Calculated properties

Task: estimate the revTPSS result for HgCdSTe in R3m (on the lattice of HgZnSTe).
Answer: density of states N(E) averaged over approximately EF ± 0.2 eV 0.045 states/eV per atom